Simulation summary

Compound; System; Functional; Remark; Result
Si dangling bond (backed by two O and one Si) with added NH2 near the interface of SiO2 on Si(110); 1.4 Å into the amorphous SiO2 from interface 1; r2SCAN; "one site in one model; the site was built around H, so may be tight; a lower structure may be missing; not checked against measurements"; "passivation reaction energy (negative if exothermic) exchanging atoms with N2 molecules and H2 molecules (Fermi level at mid-gap of Si) -2.92 eV; passivation reaction energy ΔE_r (products minus reactants, NH3 source, 1/2 H2 by-product, E_F at mid-gap of Si) -1.93 eV"
Si dangling bond (backed by two Si and one O) with added NH2 near the interface of HfO2 on Si(001); 0.5 Å into the Si from interface 1, the upper (001) face of Si against HfO2; HISS; "one site in one model; the site was built around H, so may be tight; a lower structure may be missing; not checked against measurements"; "passivation reaction energy (negative if exothermic) exchanging atoms with N2 molecules and H2 molecules (Fermi level at mid-gap of Si) -2.73 eV; passivation reaction energy ΔE_r (products minus reactants, NH3 source, 1/2 H2 by-product, E_F at mid-gap of Si) -1.50 eV"
Si dangling bond (backed by two Si and one O) with added NH2 near the interface of HfO2/SiO2 on Si(001); 0.6 Å into the Si from interface 1, the upper (001) face of Si against SiO2; r2SCAN; "one site in one model; the site was built around H, so may be tight; a lower structure may be missing; not checked against measurements"; "passivation reaction energy (negative if exothermic) exchanging atoms with N2 molecules and H2 molecules (Fermi level at mid-gap of Si) -2.49 eV; passivation reaction energy ΔE_r (products minus reactants, NH3 source, 1/2 H2 by-product, E_F at mid-gap of Si) -1.50 eV"
an O vacancy with added NH near the interface of amorphous SiO2 on amorphous InGaZnO4 (model 2); 6.6 Å into the amorphous InGaZnO4 from interface 1; HISS; "one site in one model; a nearby site is lower; a lower state of another sort isn't counted; a lower structure may be missing; the passivant doesn't stay bonded at the defect; not checked against measurements"; "ΔE of passivation exchanging atoms with molecular N2 and H2 (negative means exothermic), E_F = midgap of amorphous InGaZnO4 -0.50 eV; E_pass for NH3 passivation with H2 evolution, negative if exothermic, E_F = midgap of amorphous InGaZnO4 0.72 eV"
an O vacancy with added NH near the interface of amorphous HfO2 on amorphous In2O3; 0.0 Å into the amorphous HfO2 from interface 1; HSE06; "one site in one model; a lower structure may be missing; the passivant doesn't stay bonded at the defect; includes a wider rearrangement of the stack; its depth differs with its charge; not checked against measurements"; "ΔE of passivation exchanging atoms with molecular N2 and H2 (negative means exothermic), E_F = midgap of amorphous In2O3 0.34 eV; E_pass for NH3 passivation with H2 evolution, negative if exothermic, E_F = midgap of amorphous In2O3 1.45 eV"
V_O + NH complex near the a-Al2O3/a-InGaZnO4 interface; 5.1 Å into the amorphous Al2O3 from interface 1; HSE06; "one site in one model; a nearby site is lower; a lower state of another sort isn't counted; a lower structure may be missing; not checked against measurements"; "ΔE of passivation exchanging atoms with molecular N2 and H2 (negative means exothermic), E_F = midgap of amorphous InGaZnO4 0.95 eV; E_pass for NH3 passivation with H2 evolution, negative if exothermic, E_F = midgap of amorphous InGaZnO4 2.06 eV"
Si dangling bond (backed by three C) with added NH2 near the interface of SiO2 on the polar faces of 4H-SiC; 0.8 Å into the 4H-SiC from interface 1, the Si face, (0001), of 4H-SiC against SiO2; r2SCAN; "one site in one model; the site was built around H, so may be tight; a lower structure may be missing; the passivant also bonds to other atoms; not checked against measurements"; "passivation reaction energy (negative if exothermic) exchanging atoms with N2 molecules and H2 molecules (Fermi level at mid-gap of 4H-SiC) -2.01 eV; passivation reaction energy (negative if exothermic) from NH3, releasing 1/2 H2 (Fermi level at mid-gap of 4H-SiC) -1.02 eV"
Si dangling bond (backed by one Ge, one O and one Si) with added NH2 near the interface of HfO2/SiO2 on Si0.75Ge0.25(001) strained to Si; 0.6 Å into the Si0.75Ge0.25 from interface 1, the upper (001) face of Si0.75Ge0.25 against SiO2; r2SCAN; "one site in one model; the site was built around H, so may be tight; a lower structure may be missing; not checked against measurements"; "passivation reaction energy (negative if exothermic) exchanging atoms with N2 molecules and H2 molecules (Fermi level at mid-gap of Si0.75Ge0.25) -2.46 eV; passivation reaction energy (negative if exothermic) from NH3, releasing 1/2 H2 (Fermi level at mid-gap of Si0.75Ge0.25) -1.47 eV"
V_O + NH complex near the a-Al2O3/a-InGa3Zn2O8 interface; 0.7 Å into the amorphous Al2O3 from interface 1; r2SCAN; "one site in one model; a lower structure may be missing; includes a wider rearrangement of the stack; not checked against measurements"; "ΔE of passivation exchanging atoms with molecular N2 and H2 (negative means exothermic), E_F = midgap of amorphous InGa3Zn2O8 0.65 eV; E_pass for NH3 passivation with H2 evolution, negative if exothermic, E_F = midgap of amorphous InGa3Zn2O8 1.64 eV"